DFT results

gaseous V(OH)3⁻, quartet, anion of: trihydroxovanadium by ωB97X-D3(BJ) => distance between the central V atom and a coordinating O atom 1.911 Å, θ_O-V-O 120 degrees
gaseous V(OH)⁻, quartet, anion of: hydroxovanadium by ωB97X-D3(BJ) => V–O distance 1.871 Å
gaseous VO2⁻, triplet, anion of: vanadium dioxide by ωB97X-D3(BJ) => distance between the central V atom and a coordinating O atom 1.639 Å, θ_O-V-O 123 degrees
gaseous VO(NEt2)3 by PBE0-D3(BJ) => d_V-O (central atom-ligand bond) 1.571 Å, d_V-N (central atom-ligand bond) 1.852 Å, central V atomic charge from intrinsic atomic orbitals 1.32 e, q(V) of the central atom from Bader analysis 2.10 e